Q: What does GGA-PBE give for RbAsF6 (rubidium hexafluoroarsenate(V)) (space group R-3, no. 148) (remark: doubtful)?
A: The lattice parameter c is 15.56 angstrom.

Q: What does GLLB-SC give for Zr2HfGeO8 (space group Cm, no. 8) (remark: doubtful)?
A: The harmonic mean of the directional hole effective masses is 5.566 m_e.

Q: What does SevenNet-0+D3(BJ) (machine-learned potential) give for GeSi3O8 (space group P312)?
A: The energy relative to the ordered P3 structure is -0.708 meV per atom.

Task: estimate the GGA-PBEsol result for a freestanding sheet of WSSe (uniaxial strain of +1% in the sheet plane, transverse to the shortest primitive vector).
Answer: in-plane lateral strain -0.178 %